{"formula": "CaSnO2S", "sg": "P4/mmm", "xc": "MACE-MPA-0 (machine-learned potential)", "elastic constant C44 [GPa]": 26.28, "Poisson's ratio (Hill average)": 0.249, "longitudinal speed of sound in a polycrystal [km/s]": 5.650, "transverse speed of sound in a polycrystal [km/s]": 3.267, "elastic Debye temperature [K]": 419.1}
{"formula": "Hf4Nb", "sg": "P-3m1", "case": "at 1.5 GPa", "xc": "PET-OMat-S (machine-learned potential)", "volume [Å³ per atom]": 21.5}